Computed values

When orthorhombic nickel aluminum oxide (No. 74) is calculated with r²SCAN+U, the atomic volume is 9.3 Å³ per atom.
When the (10-11) surface of rhombohedral Nb₆Tc₇Al (No. 148) is calculated with r²SCAN, the E_surf is 3.05 J/m^2.